Computed values

PBE+D3(BJ) gives the neutral point defect Ga_Te (next to 1 Ga and 2 V) in GaVTe₄ [P2/m] (24-atom supercell) an average outward displacement of the defect's nearest neighbors of 0.120 Å and a largest host-atom relaxation distance of 0.360 Å.
rVV10 gives an ultrathin sheet of ordered InSe₀.₅S₀.₅ [P6₃mc] (1 monolayer) an average electron effective mass of 0.20 m_e.
MACE-MPA-0 (machine-learned potential) predicts that WMo₂Si₆ [C222] has a ΔH_f of -0.41 eV/atom.
AM05 predicts that the (101) surface of Na4SSe [P4/mmm] (11.5 Å film) has an electron affinity (EA) of 1.30 eV.